Computed values

crystal & space group & system & method & remark & result \\
\hline
rock-salt TiC & Fm-3m & vanadium (V, which isn't a vacancy) on Ti's site & r²SCAN & not checked against measurements & Ω_rel -2.9 Å3; rate of change of formation energy with (001) in-plane biaxial tensile strain 71 meV/%; slope of defect formation energy vs. axial tensile strain, uniaxial stress in the [100] direction 29 meV/% \\
bixbyite In2O3 & - & lead substitutional on indium (PbIn), in its lowest form at each charge & r²SCAN & not checked against measurements & relaxation volume of the defect with charge +1, electron chemical potential at the VBM 3.5 Å3; relaxation volume for q = +1, E_F at the CBM 8.9 Å3; lowest (most negative or least positive) strain derivative of the formation energy among defect orientations, (001) biaxial tension, charge state +1, Fermi level at the valence band maximum -37 meV/%; upper bound over defect orientations of the formation energy change per unit tensile biaxial strain in the (001) plane, charge +1, Fermi level at VBM -36 meV/%; rate of change of the formation energy with uniaxial-stress tensile strain along [110], q = +1, Fermi energy at the valence band edge, lowest value over orientations -17 meV/%; upper limit over orientations of the formation energy vs. tensile strain slope, uniaxial stress along [110], charge +1, Fermi energy at the valence band edge -9 meV/% \\